Computed values

Crystal  Space group  System  Method  Remark  Result
tetragonal BiRh2Nb2Sb  P-4m2  -  AM05  doubtful  mixing enthalpy with respect to F-43m NbRhSb and F-43m NbRhBi -2.094 meV/atom
orthorhombic CoMo2B2  Immm  +1% biaxial strain in the (001) plane  r2SCAN+rVV10  -  cell volume per atom 10 Å^3/atom
rhombohedral RhAgS2  R-3m  -  LDA  -  hole effective mass (harmonic mean over directions) 0.885 m_e
tetragonal Zn2HgBeTe4  P-4m2  -  LDA  -  theoretical energy gap 0.7 eV
cubic ZnMgGe  F-43m  -  PET-OMAD-S (machine-learned potential)  -  Voigt–Reuss–Hill shear modulus 21.91 GPa; Hill-averaged Young's modulus 58.19 GPa; elastic stiffness constant C11 76.28 GPa; elastic stiffness constant C12 46.42 GPa; elastic stiffness constant C44 28.34 GPa; Poisson's ratio (Voigt–Reuss–Hill average) 0.328
hexagonal Zr4N2AsSb  P-6m2  -  PBEsol  -  elastic stiffness constant C33 282.6 GPa; elastic stiffness constant C44 131.6 GPa; Poisson's ratio (Voigt–Reuss–Hill average) 0.305; aggregate compressional wave velocity VP 6.002 km s⁻¹; speed of sound (shear waves, polycrystal) 3.177 km s⁻¹; θD^el 417.9 K
orthorhombic Ni4YGe  Cmmm  -  PBEsol  -  cell volume per atom 14 Å^3/atom
trigonal Zn5BeS4Se2  P3m1  -  PBEsol  -  hole effective mass (harmonic mean over directions) 0.411 m_e; Voigt–Reuss–Hill shear modulus 35.19 GPa; Hill-averaged Young's modulus 91.44 GPa; elastic stiffness constant C11 124.8 GPa; elastic stiffness constant C12 56.06 GPa
LuWO4  P2/c  -  r²SCAN  -  cell volume per atom 12 Å^3/atom
monoclinic Sc3LaSe4O4  C2  -  HSE06  doubtful  electron effective mass m* 0.36 m_e
monoclinic Ga2CoRu  C2/m  -  r2SCAN+rVV10  -  theoretical energy gap 0.0 eV
trigonal SnTi2S2Se4  P3m1  on the lattice of Hf2SnS2Se4  r2SCAN+D3(BJ)  -  min. optical phonon freq. at Γ (imag. as negative) 15.83 cm⁻¹